DFT results

* ZrRuRhGa (space group F-43m), W substituting for Zr, 1 in 8: r²SCAN substitution energy 2.6 eV